Simulation summary

Within MS-PBEl, tetragonal ZrSnO4 (space group I4_1/a) (remark: doubtful: the cell and its end members may not have kept one structure) is found to have an energy of mixing from ZrO2 and SnO2 in the P42/nmc structure of -12.46 meV/atom.